Simulation summary

rSCAN gives hexagonal NiWP (space group P-62m) (uniaxial strain ε = -2.4% along [0001]) a DOS within ~0.2 eV of E_F of 0.669 states/eV per atom. rMS-RPBEl predicts that orthorhombic Mo2Zr3HfSi4 (space group Amm2) (+1% (001) biaxial strain) has a DOS within ~0.2 eV of E_F of 0.359 states/eV per atom. r²SCAN predicts that tetragonal Cu5Nb3 (space group P4/mmm) has a DOS within ~0.2 eV of E_F of 0.747 states/eV per atom. LDA gives trigonal Cu5Ag (space group P-3m1) a DOS within ~0.2 eV of E_F of 0.297 states/eV per atom. vdW-DF2 predicts that monoclinic AuInAs2 (space group C2/m) (-0.8% (001) biaxial strain) has a DOS within ~0.2 eV of E_F of 0.245 states/eV per atom and a ⟨v_F⟩ of 8.506 10⁵ m/s. LDA gives rhombohedral Ni4Ta (space group R-3m) a DOS within ~0.2 eV of E_F of 1.645 states/eV per atom, a degree of spin polarisation around E_F of -49.37 % and a maximum local spin moment of 0.544 μB. r²SCAN+SOC gives orthorhombic SnCu2Te3 (space group Imm2) (+1.5% (010) biaxial strain) a DOS within ~0.2 eV of E_F of 0.105 states/eV per atom, an E(ε) − E(0) of 3.805 meV/atom and a mean biaxial stress (tension positive) of 1.377 GPa. PBEsol gives NiAs-type PtSn (space group P63/mmc) a DOS within ~0.2 eV of E_F of 0.364 states/eV per atom, a ⟨v_F⟩ of 9.804 10⁵ m/s, a Hill-averaged shear modulus G_H of 47.69 GPa, a Hill-averaged Young's modulus of 129.2 GPa, an elastic tensor component C11 of 186.9 GPa and an elastic tensor component C12 of 136.7 GPa.